DFT results

According to r2SCAN+rVV10, non-crystalline AsSeS (atomic ratio As:Se:S = 26:41:33) (remark: a learned potential made the glass) has a density of 3.68 g/cc.